| Compound | Space group | Method | Remark | Formation energy per atom [eV per atom] | lab value |
|---|---|---|---|---|---|
| Ti₅Mo | P6/mmm, no. 191 | HSE06 | doubtful: it includes the strain energy of another functional's geometry | 0.08 | - |
| Cs₂LiMnCl₆ | Fm3̄m, no. 225 | optPBE-vdW | - | -1.83 | - |
| MnCo₅Zn₆ | Cmmm, no. 65 | PET-OMat-S (machine-learned potential) | - | 0.01 | - |
| Ga2Al3P5 | Cm | r²SCAN | - | -0.65 | - |
| tin(IV) oxide | Pbca, no. 61 | HSE06 | doubtful: it includes the strain energy of another functional's geometry | -1.68 | SnO2 (tetragonal, P42/mnm): formation enthalpy = -577.6 kJ/mol, or -1.995 eV/atom (298.15 K) |
| La2PdCdSb2O2 | P-4m2 | BLYP | doubtful: it includes the strain energy of another functional's geometry | -1.84 | - |
| cobalt arsenide sulfide | Pmn2₁, no. 31 | WC | doubtful: it includes the strain energy of another functional's geometry | -0.56 | - |
| MgPd₄O₈ | R3̄m, no. 166 | r²SCAN | - | -0.74 | - |